{"formula": "Pd substituted at the W position in non-crystalline W2N", "case": "site average", "xc": "RPBE on r2SCAN geometries", "remark": "not checked against measurements; a learned potential made the glass; sites were chosen for an easy hop of the host's atom", "binding energy to a neighbouring W vacancy (positive if they attract) [eV]": 0.05}
{"formula": "bare C54-phase TiSi2(001)", "case": "surface Ti atom (bonded to H and 8 Si, and to C of the adsorbate; level with the adsorbate-free surface's top heavy atom) beside intact adsorbed AlEt3, 0.64 nm⁻² coverage", "xc": "r2SCAN ΔSCF on r2SCAN+rVV10 geometries", "remark": "its lab check passed, but had no case like this; the thin slab distorts; the surface is metastable, as it has a lower form; its calibration, in a metal, may not carry over", "core-level Ti 2p3/2 binding energy (from the Fermi level, calibrated to one measured line) [eV]": 453.90}
{"formula": "rock-salt MgO", "case": "Mg vacancy (V(Mg)), charge 0, spin 1, about D4h symmetry, nucleus: O with 5 Mg at 2.01 to 2.06 Å, 3.05 Å from the atom with the most spin, mean of 4 alike", "xc": "PBEsol on HSE06 geometries", "remark": "HSE06, which gave the structure, may spread the hole too far", "isotropic ¹⁷O hyperfine coupling a [MHz]": -1.83, "axial ¹⁷O hyperfine coupling b (A∥ = a + 2b) [MHz]": 3.69, "net spin on the atom (in its Voronoi cell) [electrons]": 0.096}
{"formula": "an O vacancy holding two H in amorphous In-Ga-Zn oxide (In:Ga:Zn = 3:1:2)", "case": "Fermi level at the conduction band minimum, against ½O2 and ½H2", "xc": "DD-PBE0", "remark": "a learned potential made the glass; not checked against measurements", "standard deviation over sites of the formation energy (charge +2) [eV]": 0.46, "standard deviation over sites of the formation energy (charge 0) [eV]": 0.37}
{"formula": "single water molecule incorporated molecularly or as two hydroxyl groups in amorphous indium gallium zinc oxide (In:Ga:Zn = 2:1:1)", "case": "at a site beside a void where it rests at charge 0 as two hydroxyls, with O bonded to Zn at 2.06 Å, In at 2.11 Å, and O bonded to Ga at 1.85 Å, Zn at 2.04 Å, Fermi level at the conduction band minimum, against water vapour", "xc": "HSE06 (relaxed in HSE06)", "remark": "a learned potential made the glass; not checked against measurements, and a related check on crystals missed; without dispersion; one site in one model", "formation energy (charge 0) [eV]": -1.16}
{"formula": "gas-phase reaction Si(CH3)2(N(CH3)2)2 + SiF(OSiH3)3 → SiF(CH3)2(N(CH3)2) + Si(OSiH3)3(N(CH3)2)", "case": "second reactant: a molecular model of a fluoride; surface modeled: silica", "xc": "PW6B95-D3(BJ)//ωB97X-D3(BJ)", "remark": "not checked against measurements", "activation enthalpy at 298 K (from separated reactants, singlet path) [kJ/mol]": 58.0}
{"formula": "surface-bound CH3C(CH3)NH on silicon-terminated Mo3Si(110)", "xc": "rev-vdW-DF2", "zero-point energy change on adsorption [eV]": 0.05, "net Bader charge on the adsorbate [e]": -0.84, "work function change on adsorption (one adsorbate per 1.35 nm²) [eV]": -0.35, "highest harmonic wavenumber of the adsorbate [cm-1]": 3289}
{"formula": "aqueous cleavage of the Si-O bond of Si(OH)2-O in the ring Si(OH)2O(Si(OH)2O)2 (a cluster model of strained SiO2) by F⁻", "case": "3 additional explicit water molecules, 1 M etchant, associative mechanism", "xc": "ωB97M-V/SMD//B3LYP-D4", "remark": "this method missed its lab check", "gas-phase electronic part of the Gibbs energy barrier at 25 °C [kJ/mol]": 0.9, "continuum solvation part of the Gibbs energy barrier at 25 °C [kJ/mol]": 40.9, "zero-point part of the Gibbs energy barrier at 25 °C [kJ/mol]": 3.9, "thermal enthalpy part of the Gibbs energy barrier at 25 °C [kJ/mol]": -2.8, "entropic (-TΔS) part of the Gibbs energy barrier at 25 °C [kJ/mol]": 7.4}
{"formula": "a-Zr2Al2O7", "case": "reaction Al-O + H2O → Al-OH + H-O of one molecule with one Al-O bond, at one 1.81 Å bond chosen for a low-energy saddle point, where the Al under attack has 5 O neighbours and the leaving O has 1 Al and 2 Zr, its other bonds lying at 101° and 125° to this one", "xc": "r2SCAN+rVV10", "remark": "this method missed its lab check on reaction energies; a learned potential made the glass; other bonds change too; the search is unsure in glasses with a metal; the attacked bond doesn't fully break", "reaction energy (from the free gas and the empty glass, negative if favourable) [eV]": -0.19}
{"formula": "amorphous Al2O3 surface with an OH density of 7.2 nm⁻²", "case": "reaction [CHO2]* + Mo(CO)6 → [CHO2]Mo(CO)5* + CO at a full inhibitor layer of HCOOH (bound by HCOOH + OH* → CHO2* + H2O; 4.5 per nm²), 1.11 nm² periodic slab model", "xc": "HSE06-D3(BJ)//r2SCAN+rVV10", "remark": "not checked against measurements; one patch of a glass that a learned potential made; the slab has a lower form", "transition-state energy (relative to the separated reactants) [eV]": 0.73, "activation barrier (from the adsorbed state) [eV]": 1.38, "reaction energy (from the separated reactants to the adsorbed products) [eV]": 0.10, "reaction energy (from the separated reactants to the separated products) [eV]": 0.20}
{"formula": "amorphous In-Ga-Zn oxide (In:Ga:Zn = 2:1:3)", "case": "O atom (bonded to 1 In and 2 Zn; to 2 In and 2 Zn without the defect; 3.47 Å from the defect) at interstitial H (charge +1; as a hydroxyl; nearest metals Zn at 2.3 Å, Zn at 2.4 Å, Ga at 2.5 Å, In at 2.9 Å and In at 2.9 Å)", "xc": "r2SCAN meta-GGA", "remark": "not checked against measurements; a learned potential made the glass; without the cell's charged background, about 0.2 eV higher per unit of positive charge; with the core hole its sign may differ", "initial-state O 1s binding-energy shift (relative to its element's mean in the defect-free film) [eV]": -0.14, "initial-state O 1s binding-energy shift (relative to the same atom without the defect) [eV]": -0.08}
{"formula": "RuH2⁻ + H dissociation channel of electron attachment to an isolated RuH3 molecule", "xc": "B2GP-PLYP-D3(BJ)//ωB97X-D3(BJ)", "remark": "not checked against measurements", "thermochemical threshold energy at 0 K [eV]": 1.47}
{"formula": "gas-phase dissociative electron attachment e⁻ + PtMe → Pt⁻ + CH3", "xc": "B2GP-PLYP-D3(BJ)//ωB97X-D3(BJ)", "remark": "not checked against measurements", "thermochemical threshold energy at 0 K [eV]": 1.01}
{"formula": "interstitial H near the interface of Al2O3 on GaN(0001)", "case": "0.8 Å into the GaN from interface 2, the N face, (000-1), of GaN against Al2O3, bonded to 1 N at charge +1, bonded to 3 Al at charge -1", "xc": "HSE06 hybrid DFT", "remark": "one site in one model; its depth differs with its charge; this method missed its lab check; includes rebonding", "mass-weighted displacement ΔQ between the charge states (+1/-1) [amu^½ Å]": 6.8}
{"formula": "cubic Y2O3", "sg": "Ia-3", "case": "H at an interstitial site (H(i)), charge +1, atom: Y with 6 O at 2.17 to 2.68 Å, 3.7 Å from the defect", "xc": "HSE06 ΔSCF on r2SCAN geometries", "remark": "such values missed their lab check, which had only other elements", "core-level Y 3d binding-energy shift (relative to the same site in the perfect crystal) [eV]": 0.57, "core-level Y 3d binding-energy shift (relative to the mean over Y's sites in the perfect crystal) [eV]": 0.54}
{"formula": "5-atom Cu cluster on bare β-Si3N4(0001)", "case": "adsorbed without reacting with the surface", "xc": "r2SCAN+rVV10", "remark": "this method missed its lab check; the surface is metastable, as it has a lower form", "energy of the heaped or upright form less the flat-lying form [eV]": 0.44}
{"formula": "gas-phase reaction Ta(NtBu)(NH2)3 → Ta(NtBu)(NH2)2 + NH2", "xc": "ωB97M-V//PBE0-D3(BJ)", "remark": "not checked against measurements", "bond dissociation enthalpy at 298 K [kJ/mol]": 427.1, "Gibbs energy of reaction at 298 K and 1 bar [kJ/mol]": 375, "Gibbs energy of reaction at 500 K and 1 bar [kJ/mol]": 340, "Gibbs energy of reaction at 700 K and 1 bar [kJ/mol]": 307}
{"formula": "W-substituted SnO2 (P42/mnm, Sn-site dopant fraction x = 4.17%, N_W = 1.1×10²¹ cm⁻³)", "case": "neutral dopants on a regular lattice, r2SCAN cell of the dopant-free crystal, SOC off", "xc": "HSE06 on r2SCAN geometries", "remark": "not checked against measurements; dopant states pin the Fermi level, so the carrier count is an estimate", "Fermi level above the conduction band edge (undoped host with as many electrons in rigid bands) [eV]": 1.080, "density of states at the Fermi level (undoped host with as many electrons in rigid bands) [per eV per cm³]": 1.4e+21}
{"formula": "O guest atom in an interstitial hole of the asymmetric 64° (8 -9 1 12)/(3 2 -5 -18) grain boundary of A3 (hcp) Ru", "case": "site at rank 64 of 159 in descending stability according to a machine-learned interatomic potential, solute atoms per area 0.8 nm⁻²", "xc": "r2SCAN meta-GGA", "remark": "not checked against measurements", "segregation energy from its most stable site in bulk Ru (negative if bound) [eV]": -1.44}
{"formula": "the aqueous cleavage of the Si-N bond of SiF3-NHSiH3 (a cluster model of silicon nitride) by F⁻", "case": "no further explicit waters, etchant at 1 mol/L, associative path", "xc": "ωB97M-V/SMD//B3LYP-D4", "remark": "this method missed its lab check; rough, as its top isn't a saddle; with so few waters the separated reactants lie too high, so the etchant seems too reactive; ωB97M-V's Si-N barriers are far below those from measured etch rates", "Gibbs energy barrier at 25 °C (largest rise from the reactants or any minimum reached first) [kJ/mol]": 220.0, "log10 of the Eyring rate per bond in s⁻¹ (25 °C, 1 mol/L of etchant)": -25.7, "log10 of the second-order Eyring rate constant per bond in L mol⁻¹ s⁻¹ (25 °C, dilute limit)": -5.6}
{"formula": "gaseous VI", "case": "name: vanadium monoiodide", "xc": "r2SCAN-D4//ωB97X-D3(BJ)", "remark": "not checked against measurements; probably a little low, as the bonds to iodine come out too short", "vertical electron affinity [eV]": 0.92}
{"formula": "an isolated pair of neutral Al and P atoms", "case": "lowest electronic state found, head-on collision, by centre-of-mass energy", "xc": "scalar-relativistic PBE0", "remark": "not checked against measurements", "distance of closest approach (at 1000 eV) [Å]": 0.391, "distance of closest approach (at 3000 eV) [Å]": 0.238}
{"formula": "Si-I", "case": "substitutional S atom complexed with a substitutional Se atom (S(Si)–Se(Si)), charge +2, atom: Si with 1 S at 2.28 Å and 3 Si at 2.33 to 2.37 Å, 2.3 Å from the defect", "xc": "r2SCAN ΔSCF", "remark": "such values missed their lab check; one k-point can split like atoms by about 0.3 eV; the frozen core may make Si's shifts 10 to 20% too large", "core-level Si 2p binding-energy shift (relative to the perfect crystal) [eV]": 1.41, "initial-state part of the Si 2p shift (relative to the perfect crystal) [eV]": 1.39, "final-state (screening) part of the Si 2p shift (relative to the perfect crystal) [eV]": 0.02}
{"formula": "TiCl4* on rutile TiO2(110) chlorinated with 2.6 on-top and 2.6 bridging Cl per nm²", "case": "intact molecule, surface coverage 0.87 nm^-2", "xc": "ωB97M-V//r2SCAN+rVV10", "remark": "not checked against measurements; depends on the slab's thickness", "adsorption energy (negative if bound) [eV]": -0.69}
{"formula": "BCl3 on the bare titanium (0001) surface", "case": "intact molecule, surface coverage 0.84 nm^-2", "xc": "r2SCAN+rVV10", "remark": "the slab's magnetism is unchecked; the slab's magnetism is probably much exaggerated; at best metastable, as a reacted form is lower in r2SCAN+rVV10", "work function change on adsorption [eV]": -0.01, "magnitude of the adsorbate's Hirshfeld spin moment [μB]": 0.38}
{"formula": "InGaZnO4", "sg": "P2/m", "case": "P atom occupying an O lattice site (P(O)), Ga and Zn ordered in rows, charge +2, spin 1/2, on the O site with 2 Ga and 2 Zn at a mean 2.03 Å, about C1 symmetry, nucleus: In with 6 O at 2.06 to 2.38 Å, 3.06 Å from the atom with the most spin", "xc": "HSE06 hybrid DFT", "remark": "this charge is never the stable one; the isotropic part lacks core polarization", "principal ¹¹⁵In hyperfine value (smallest in size) [MHz]": 72.3, "principal ¹¹⁵In hyperfine value (middle in size) [MHz]": 73.2, "principal ¹¹⁵In hyperfine value (largest in size) [MHz]": 89.8}
{"formula": "[Cd(C3H4N2)(H2O)5]2+ in water", "case": "octahedral, singlet, ligand bound by 1 ring N, protonated at ring N; ligand, in any protonation state: pyrazole", "xc": "ωB97M-V/SMD//B3LYP-D4 with no outer waters", "HOMO energy [eV]": -9.891, "LUMO energy (may be a diffuse state) [eV]": 0.267, "continuum solvation energy [kJ/mol]": -837.2, "dipole moment (about the center of mass) [D]": 10.89}
{"formula": "the aqueous conversion of [Al(HCO3)(OH)(H2O)4]⁺ (octahedral, singlet, ligand bound by 1 O, protonated at O) to [Al(HCO3)(OH)(H2O)3]⁺ (trigonal bipyramidal, singlet, ligand bound by 1 O, protonated at O)", "case": "balanced by liquid water; ligand, in any protonation state: carbonate", "xc": "ωB97M-V/SMD//B3LYP-D4 with no outer waters", "remark": "not checked against measurements", "standard Gibbs energy change at 25 °C [kJ/mol]": 17.2}
{"formula": "F interstitial in amorphous In-Zn-O (In:Zn = 1:5)", "case": "fluoride site at q = -1, F–Zn bond lengths 2.04, 2.16 and 2.33 Å, E_F at the CBM, referenced to ½F2", "xc": "r2SCAN meta-GGA", "remark": "a learned potential made the glass; not checked against measurements; one site in one model", "formation energy (charge -1) [eV]": -2.98}
{"formula": "gas-phase dissociation AsCl2(OEt) → AsCl2 + OEt", "xc": "r2SCAN-D4//ωB97X-D3(BJ)", "remark": "not checked against measurements; a structure keeps a stray imaginary mode", "bond dissociation energy at 0 K [eV]": 2.97}
{"formula": "oxidation of the Si–Si bond in the silicon cluster model Si(SiH3)2F-SiH3 by HO2⁻ in aqueous solution", "case": "multistep oxidation in 1 M etchant with 3 extra explicit solvent waters", "xc": "LC-ωPBE-D3(BJ)/SMD//B3LYP-D4", "remark": "this method missed its lab check; no saddle was found, so a constrained structure stands in for it", "Gibbs energy of the first transition state relative to the separated reactants (Si-O forms, 25 °C) [kJ/mol]": 24.7}
{"formula": "beta-Ga2O3", "case": "O vacancy, 3-fold O site (2 tetrahedral Ga neighbors), q = +2, without phonon–carrier scattering, isotropic average", "xc": "PBEsol (partly with r2SCAN force constants) + T-matrix and Boltzmann transport", "remark": "the same calculation in r2SCAN missed its lab check on dopants that give free carriers; the defect's scattering is probably a little low; a lower structure may have been missed; this charge state may not be the stable one", "lattice thermal conductivity at 300 K (1e17 defects/cm³) [W/(m K)]": 17.0, "lattice thermal conductivity at 300 K (1e18 defects/cm³) [W/(m K)]": 16.9, "lattice thermal conductivity at 300 K (1e19 defects/cm³) [W/(m K)]": 16.2, "lattice thermal conductivity at 300 K (1e20 defects/cm³) [W/(m K)]": 12.5, "lattice thermal conductivity at 300 K (1e21 defects/cm³) [W/(m K)]": 6.53}